Q: What does r2SCAN ΔSCF give for a Hf atom (bonded to 6 O at 1.96 to 2.23 Å; 3.0 Å into the monoclinic HfO2(010) from the electrode's outer plane) in a stack of monoclinic HfO2(010) sandwiched between TiN(001) electrodes with an excess of 7.5 O atoms/nm² (remark: atoms' shifts narrowly missed their lab check; one small model of the interface; the oxide's binding energies are probably too high)?
A: The difference of the Hf 4f binding energy from that of gaseous HfF4 (the solid's counted from the Fermi level, and the gas's from the vacuum level) is -8.92 eV.